According to r²SCAN+rVV10 with HSE06 band edges, Si vacancy in GeSiS3 (P21/c) (in the growth that favours it most) (remark: further charges may be stable) has a midgap formation energy of 1.64 eV. At the CCSD(T) embedded in RPA+ level, Ni(i) diffusion in rutile stannic oxide (2+ charge state, unpaired electrons: 2) (remark: By the program's test, r2SCAN's top is a crossing of two electronic states, and not a smooth saddle; this method missed its lab check) shows an energy barrier to migration along [0 0 1] of 0.83 eV. According to r²SCAN with HSE06 band edges, Li on Ca's site in Ca2TiSnSi2O10 (P-1) (in the growth that favours it most) has an E_form at the VBM (q = +1) of 1.62 eV, an E_form at the VBM (q = 0) of 1.74 eV and an E_form at the VBM (q = -1) of 3.26 eV. According to DFT (r2SCAN), the (110) surface of AlTa7N8 (Fm-3m) (ending in half a plane of Ta over 2 N) has a surface relaxation Δz of the outer Ta atoms (relative to the slab center, outward positive) of -0.24 angstrom.